compound & symmetry & method & calculated band gap with spin-orbit coupling [eV] \\
\hline
SrAg$_3$Au$_2$ & P6/mmm, #191 & r²SCAN & 0.00 \\
Sc2Mg2CuAu2Zn & P-4m2 & r²SCAN & 0.00 \\
bismuth antimonide & R-3m, #166 & HSE06 & 0.00 \\
PtTeSe & P3m1, #156 & HSE06 & 0.00 \\
Ca$_5$Pd$_6$Sn$_6$ & Im-3m, #229 & r²SCAN & 0.00 \\
RuIrTe$_6$ & P-1, #2 & r2SCAN+rVV10 & 0.00 \\
ScWMn & Imma & r²SCAN & 0.00 \\
Ca$_2$In$_3$Bi$_3$ & Pmmm, #47 & r2SCAN+rVV10 & 0.00 \\